crystal  space group  case  theory  avg. transverse strain ε_T [%]
Pb2SeSnTe2  P-3m1  +2.4% uniaxial strain along [11-20]  r2SCAN meta-GGA  -0.712
AgCu2HgLa4Sb8  I-42m  -3% uniaxial strain along [001]  DFT (PBE)  0.824
ZrSiTe (zirconium silicon telluride)  P4/nmm  -1% uniaxial strain along [110]  PBE+D3(BJ)  0.318
GaAlNAs  P3m1  -1.5% uniaxial strain along [0001]  DFT (PBE)  0.358
Al4As3InP2  R3m  +2% uniaxial strain along [0001]  DFT (PBEsol)  -0.424
HfNbO4  P-4m2  +1% uniaxial strain along [001]  DFT (PBEsol)  -0.095
CNNb2  P3m1  +2.4% uniaxial strain along [1-100]  DFT (PBEsol)  -1.035
hexagonal barium chloride  -  -0.5% uniaxial strain along [11-20]  DFT (PBEsol)  0.176
MnNb2O6  P42/mnm  -1.6% uniaxial strain along [110]  DFT (PBEsol)  0.251
Be2CdHgS4  P3m1  -1.5% uniaxial strain along [0001]  DFT (PBEsol)  0.576
O4TiV  P-42_1m  +1.5% uniaxial strain along [110]  DFT (PBEsol)  -0.174
AlGa5N6  P3m1  -0.5% uniaxial strain along [11-20]  DFT (PBEsol)  0.121
tetragonal lithium metaborate  -  -1.5% uniaxial strain along [001]  DFT (PBEsol)  0.530
CNTi2  P3m1  -2.4% uniaxial strain along [0001]  DFT (PBE)  0.541
Al2LuO6Y  P-3m1  +2.4% uniaxial strain along [0001]  r2SCAN meta-GGA  -0.885
Ag3AsCa3P2  P-6  -2% uniaxial strain along [1-100]  DFT (PBEsol)  0.526
Chevrel-phase Mo6S8Sn  -  -1.6% uniaxial strain along [0001]  DFT (PBEsol)  0.607
tetragonal strontium magnesium tungstate  -  -0.5% uniaxial strain along [001]  DFT-LDA  0.151
Cu4Ni2Pt  R3m  -1% uniaxial strain along [0001]  DFT (PBE)  0.248
N2WZr  P-6m2  +2% uniaxial strain along [0001]  DFT (PBE)  -0.430
wurtzite GaN  P63mc  +1% uniaxial strain along [1-100]  DFT (PBEsol)  -0.242
CN3Zr6  R3  +1.5% uniaxial strain along [0001]  DFT (PBE)  -0.364
HfO8TiZr2  I-42m  +0.8% uniaxial strain along [001]  DFT (PBE)  -0.131
HfZr3CN3  R3m  +1% uniaxial strain along [1-100]  r2SCAN meta-GGA  -0.245